{"formula": "reaction in water of the H₂PO₄⁻ anion with the silicon nitride model compound Si(NHSiH₃)₂(NH₂)-NH₂ to break the Si–N bond", "case": "associative pathway, 3 additional explicit waters, etchant concentration 1 mol/L", "xc": "ωB97M-V/C-PCM//B3LYP-D4", "remark": "this method missed its lab check; ωB97M-V's Si-N barriers are far below those from measured etch rates", "Gibbs free energy barrier at 25 °C (largest rise from the reactants or any preceding minimum) [kJ/mol]": 53.8, "log₁₀(k_TST/s⁻¹) per bond (25 °C, [etchant] = 1 M)": 3.4}
{"formula": "N on O's site near the interface of amorphous HfO2 on amorphous InGa3Zn2O8", "case": "2.3 Å into the amorphous InGa3Zn2O8 from interface 1, at a site bonded to 2 Ga + 1 In", "xc": "DFT (r2SCAN)", "remark": "one site in one model; a metastable level in HSE06; the glass itself may hold the carrier; includes a wider rearrangement of the stack; not converged with the cell's size; its depth differs with its charge; the same calculation in HSE06 missed its lab check", "trap energy ET − EV for the +4/+3 transition, with respect to the a-InGa₃Zn₂O₈ valence band [eV]": 1.49, "trap energy ET − EV for the +4/0 transition, with respect to the a-InGa₃Zn₂O₈ valence band [eV]": 1.32}
{"formula": "wurtzite ZnS with 16.7% Mg on the cation sublattice", "case": "zero external stress, random alloy modelled by one Zn₄₀Mg₈S₄₈ SQS", "xc": "DFT (LDA)", "remark": "the same calculation in HSE06 missed its lab check", "calculated Eg (counting any defect levels) [eV]": 2.34}
{"formula": "initially bare Si(100), with buckled dimers (p(2×2)), then modified (added H: 8.5 per nm²)", "case": "recoil ejection of H from the surface, kick along the outward normal to the H atom, which has 1 H-Si bond to the surface and is outermost, 1.18 nm² cell at 0 K", "xc": "DFT (r2SCAN)", "remark": "this method missed its lab check on differences between elements' cohesive energies", "frozen-geometry removal energy E_rem of neutral H [eV]": 3.50}
{"formula": "corundum-type gallium(III) oxide", "case": "Niᵢ, +2 charge state with 2 unpaired e⁻", "xc": "hybrid DFT (HSE06)", "Ni-O bond length (6 nearest O atoms) [angstrom]": 2.02, "Ni–O bond-stretching force constant (6 nearest O neighbours) [eV/Å²]": 5.6, "Ni-Ga bond length (2 nearest Ga atoms) [angstrom]": 2.33, "Ni–Ga bond-stretching force constant (2 nearest Ga neighbours) [eV/Å²]": 8.4}
{"formula": "non-crystalline HfO₂ layer over a non-crystalline In₂O₃ underlayer", "case": "O atom (bonded to 2 In at 2.13 to 2.15 Å and 2 Hf at 2.18 to 2.25 Å; 2.3 Å from the defect's centre; 0.3 Å into the amorphous In2O3 from the interface) at an O vacancy (charge +2; 1.3 Å into the amorphous In2O3 from the interface) in a stack", "xc": "r²SCAN ΔSCF on HSE06 geometries", "remark": "atoms' shifts narrowly missed their lab check; one small model of the interface; includes a wider rearrangement of the stack", "O 1s core-level shift relative to the same atom in the defect-free structure [eV]": 0.52}
{"formula": "pristine monoclinic HfO₂(1̄11)", "case": "Cl atom (in Cl3Zr; bonded to Zr) of the adsorbed product of the step ZrCl4 → ZrCl3* + Cl*, surface coverage 0.76 nm⁻²", "xc": "r²SCAN ΔSCF on r²SCAN+rVV10 geometries", "remark": "its lab check passed, but had no case like this; the product may have lower forms", "BE(Cl 2p3/2) relative to E_vac of the surface prior to adsorption (single-line experimental calibration) [eV]": 203.92}
{"formula": "rutile-type SnO₂(110) slab with 7.0 HBr per nm² adsorbed on its originally bare surface", "case": "1.29 nm^2 surface supercell", "xc": "RPBE//r²SCAN+rVV10", "remark": "a rebuilt layer, which a real surface needn't reach; sensitive to the slab's thickness", "E_vac(modified) − E_vac(unmodified), each relative to the potential deep in the slab [eV]": 1.01}
{"formula": "the aqueous oxidation of the Si-Sb bond of SiH2(OH)-SbH2 (a cluster model of antimony-doped silicon) by ClO⁻", "case": "3 further explicit waters, etchant at 1 mol/L, one-step oxidation", "xc": "ωB97M-V/SMD//B3LYP-D4", "remark": "this method missed its lab check", "ΔE_elec of the reactant complex vs. separated reactants [kJ/mol]": -43.5, "electronic energy of the transition state relative to the separated reactants (Si-O forms, Sb-O forms, Si-Sb breaks and O-Cl breaks) [kJ/mol]": -28.3, "ΔE_elec of the product complex vs. separated reactants [kJ/mol]": -462.9}
{"formula": "cubic yttria", "case": "Ni(Y), Y site with 6 O ligands, mean bond length 2.28 Å, net spin moment 1 μB when the charge is +2 and 0 μB when it is +1, metastable geometry at charge +2", "xc": "HISS", "remark": "the same atoms are lower as another defect; the carrier changes its orbital on the way; the host also self-traps holes; from an extrapolated curve; such barriers missed their lab check, and real ones can be far lower", "classical hole capture barrier at charge +1 from the configuration coordinate diagram [eV]": 0.04}
{"formula": "rocksalt MgO with 2 Al_Mg and 2 N_O per 16 f.u.", "case": "lowest arrangement found, stress-free, space group Fmmm", "xc": "r²SCAN+rVV10", "remark": "not checked against measurements", "average bond length dav of Mg [angstrom]": 2.096, "shortest Mg bond length [angstrom]": 2.066, "effective CN of Mg atoms": 6, "greatest distance of any Mg atom from its ideal site [angstrom]": 0.05, "average bond length dav of Al [angstrom]": 2.011, "shortest Al bond length [angstrom]": 1.942}
{"formula": "Ti on Hf's site in a stack of monoclinic HfO2(010) between Mo(110) electrodes with 5.6 more O per nm²", "case": "10.5 Å from the electrode's outer plane at interface 2, in the monoclinic HfO2, at a site bonded to 7 O, 9.4×10¹³ per cm²", "xc": "hybrid DFT (HSE06)", "remark": "one site in one model", "defect charge q for the Fermi level at that of the electrode [e]": -1, "Bader electron transfer from the defect to the electrode": -0.39, "d(Ti–O), shortest bond of the Ti atom [angstrom]": 2.000, "qB(Ti), the net Bader charge [e]": 2.10}
{"formula": "N diffusion into the stepped Rh(211) surface", "case": "adsorbed nitrogen at 5.6 atoms per nm² (4 per cell), only the most loosely bound atom leaving the adlayer, from its most favorable surface site to its most favorable site at most 2.15 Å below the surface", "xc": "rev-vdW-DF2 + harmonic transition-state theory", "remark": "not checked against measurements; metastable, as a structure with two adatoms bonded lies lower", "log₁₀ rate constant (s⁻¹) at 200 °C": 1.2, "log₁₀ rate constant (s⁻¹) at 300 °C": 3.2, "log₁₀ rate constant (s⁻¹) at 400 °C": 4.5}
{"formula": "sphalerite-type ZnS(110) with one H₂S per topmost Zn, of which one third are split into SH and H", "case": "etch step *Zn + *SH + HF(g) + HF(g) → *Zn-F + HF(g) + H2S(g) (HF turning SH into H2S, with a second HF as the proton's relay), 1.22 nm^2 surface supercell", "xc": "rev-vdW-DF2//r²SCAN+rVV10", "remark": "not checked against measurements; other bonds change too; the reference surface relaxed to a lower form", "E_rxn, isolated reactants to isolated products [eV]": 0.89}
{"formula": "wurtzite GaN with 8.33% Cr on the cation sublattice", "case": "zero stress, one Ga₄₄Cr₄N₄₈ SQS supercell, best unconstrained minimum-energy path found for switching 48 f.u.", "xc": "DFT (r2SCAN)", "remark": "not checked against measurements", "ferroelectric switching barrier [meV per formula unit]": 105.4}
{"formula": "interstitial H in the GeO₂/Ge(110) interface region", "case": "1.3 Å into the amorphous GeO2 from interface 2, bonded to 1 O at charge +1, bonded to 1 O at charge -1, Fermi level at the VBM of Ge, against H2 molecules", "xc": "DFT (r2SCAN)", "remark": "one site in one model; its rebonding leaves an atom further out short of a bond; the H stays a proton, with its electrons on the stack's own atoms; not checked against measurements", "formation energy of the 0 charge state [eV]": 0.73}
{"formula": "YF₃(010) with an extra YF₃ formula unit", "case": "reaction Y* + 3 F* + 3 SiCl4(g) → YCl3(g) + 3 SiFCl3(g) at the added Y atom (originally bonded to 6 F), 1.66 nm^2 surface supercell", "xc": "ωB97M-V//r²SCAN+rVV10", "remark": "r2SCAN+rVV10 missed its lab check on which materials etch", "overall ΔE per removed atom [eV]": 1.96}
{"formula": "α-aluminum oxide", "sg": "R3̄c", "case": "Ga(Al)–N(O) pair, lowest-energy configuration for each charge state", "xc": "DD-r²SCAN", "remark": "the spin is unsure; not checked against measurements", "(+1/0) CTL above the VBM [eV]": 2.02, "pressure coefficient of ε(+1/0) − EV [meV/GPa]": -6, "pressure coefficient of the depth of the (+1/0) charge transition level below the conduction band edge [meV/GPa]": 56}
{"formula": "hydroxyl-covered monoclinic ZrO₂(1̄11) with a bridging OH density of 4.5 × 10¹⁴ cm⁻²", "case": "surface Zr atom (bonded to 6 O, and to N of the adsorbate; 1.5 Å below the adsorbate-free surface's top heavy atom) beside intact adsorbed NMe3, surface coverage 0.75 nm⁻²", "xc": "r²SCAN ΔSCF on r²SCAN+rVV10 geometries", "remark": "its lab check passed, but had no case like this; less sure for a transition metal in a compound", "binding energy offset of the zirconium 3d5/2 photoemission peak from the substrate's own peak [eV]": -0.20, "initial-state contribution to the substrate-referenced zirconium 3d5/2 binding-energy shift [eV]": -0.26, "final-state term of ΔEB(Zr 3d5/2) relative to the substrate peak [eV]": 0.06}
{"formula": "surface reaction Hf(NH₃)F(ads) → Hf(NH₂)(HF)(ads) on HfN(100) with Hf/N termination", "xc": "r²SCAN+rVV10//rev-vdW-DF2", "remark": "the same calculation in rev-vdW-DF2 missed its lab check; probably too high; no saddle, and the path may rise further; a reactant or product has no intact minimum", "peak energy of the proposed reaction pathway with respect to the adsorbed reactant [eV]": 2.38}
{"formula": "tantalum cluster containing 3 atoms, supported on platinum(111)", "case": "most stable flat-lying geometry", "xc": "r²SCAN+rVV10", "remark": "the program warned about an electronic state", "shortest Ta-Ta internuclear distance in the cluster [angstrom]": 2.72, "shortest interatomic distance to Pt in the surface [angstrom]": 2.53, "Bader charge transfer from the cluster to the support (positive when the cluster loses electrons) [e]": 2.84, "cluster net spin magnetic moment from Hirshfeld analysis [μ_B]": 1.2, "metal–support adhesion energy of the whole cluster, with the free cluster held in its adsorbed shape (positive if bound) [eV]": 15.25}
{"formula": "amorphous InGaZnO_x (In/Ga/Zn molar ratio 3/1/2)", "case": "In atom (with a share of the trapped electrons; neighbours O at 2.06, 2.15 and 2.16 Å; nearest metal In at 2.87 Å; 1.28 Å from the defect) at an O vacancy with one H 4.0 Å away (charge -1; as H on metal; the missing O was bonded to 2 In and 2 Zn; the metals nearest to the vacant site are In at 1.3 Å, In at 1.7 Å, In at 2.8 Å, Zn at 3.8 Å and Ga at 3.8 Å)", "xc": "r²SCAN ΔSCF", "remark": "not checked against measurements; a learned potential made the glass; metals trap two of the electrons, and in HSE06 such forms are almost never as stable as charge +1; without the cell's charged background, about 0.2 eV higher per unit of positive charge", "XPS chemical shift ΔEb of the In 3d level relative to its mean in the defect-free film [eV]": -0.51}
{"formula": "CH₃C adsorbed on the ZrAl₃(110) surface, D0₂₃ structure, Al-terminated", "xc": "r²SCAN+rVV10//rev-vdW-DF2", "remark": "the same calculation in rev-vdW-DF2 missed its lab check", "energy of formation from CH₄(g) and H₂(g) [eV]": 2.14}
{"formula": "metathesis reaction PtF₆ + In(CH₃)₃ → Pt(CH₃)F₅ + In(CH₃)₂F in the gas phase", "xc": "r²SCAN-D4//ωB97X-D3(BJ)", "remark": "not checked against measurements; a species has a lower, rearranged form; strong spin-orbit coupling is left out; a species is a high-lying triplet, not what would really form", "298 K reaction enthalpy [kJ/mol]": -197.3}